First-principles data

## Mo₃Al in #223, Mo lattice sites left vacant at random, 6.2 per 100 lattice sites, or 8% of the Mo sites
r2SCAN on PBEsol geometries results
rough share of the projected density of states at the Fermi level (on Al): 1 %
rough share of the projected density of states at the Fermi level (on Mo): 99 %

## Mo in #229, boron atoms inserted at random interstitial positions, 12.0 per 100 lattice sites
r2SCAN on PBEsol geometries results
rough share of the projected density of states at the Fermi level (on Mo): 99 %
rough share of the projected density of states at the Fermi level (on B): 1 %

## MoSi₂ in #139, Si lattice sites left vacant at random, 12.2 per 100 lattice sites, or 18% of the Si sites
r2SCAN on PBEsol geometries results
remark: the lattice partly rebuilt itself on relaxing; a cell changed shape, which a film might not allow; not fully relaxed
rough share of the projected density of states at the Fermi level (on Mo): 90 %
rough share of the projected density of states at the Fermi level (on Si): 10 %

## Ta₂N in #164, Si randomly substituted for Ta, 12.1 per 100 lattice sites, or 18% of the Ta sites
r2SCAN on PBEsol geometries results
remark: the lattice partly rebuilt itself on relaxing; a cell changed shape, which a film might not allow
rough share of the projected density of states at the Fermi level (on Ta): 88 %
rough share of the projected density of states at the Fermi level (on N): 8 %
rough share of the projected density of states at the Fermi level (on Si): 4 %

## Mo₅Si₃ in #140, chemical (antisite) disorder, long-range order parameter 0.76, where 1 is ordered and 0 random
r2SCAN on PBEsol geometries results
rough share of the projected density of states at the Fermi level (on Si): 3 %
rough share of the projected density of states at the Fermi level (on Mo): 97 %

## Cu in #225, P randomly substituted for Cu, 12.0 per 100 lattice sites
r2SCAN on PBEsol geometries results
rough share of the projected density of states at the Fermi level (on Cu): 89 %
rough share of the projected density of states at the Fermi level (on P): 11 %

## NiSi in #62, Ni randomly substituted for Si, 12.0 per 100 lattice sites, or 24% of the Si sites
r2SCAN on PBEsol geometries results
remark: the lattice partly rebuilt itself on relaxing; a cell changed shape, which a film might not allow
rough share of the projected density of states at the Fermi level (on Ni): 91 %
rough share of the projected density of states at the Fermi level (on Si): 9 %

## CoSi in P213, randomly placed interstitial C atoms, 6.2 per 100 lattice sites
r2SCAN on PBEsol geometries results
remark: the interstitials may not be on their most stable site; a cell changed shape, which a film might not allow; not fully relaxed
rough share of the projected density of states at the Fermi level (on Co): 91 %
rough share of the projected density of states at the Fermi level (on Si): 6 %
rough share of the projected density of states at the Fermi level (on C): 3 %